DFT results

- gas-phase dissociation ZnCl(iPr-amd) → Zn(iPr-amd) + Cl, iPr-amd: N,N'-diisopropylacetamidinato: PBE0-D3(BJ)//ωB97X-D3(BJ) (remark: not checked against measurements) bond dissociation energy at 0 K 4.66 eV
- the gas-phase dissociation SiF2(SMe) → SiF2 + SMe: r2SCAN-D4//ωB97X-D3(BJ) (remark: not checked against measurements) bond dissociation energy at 0 K 1.91 eV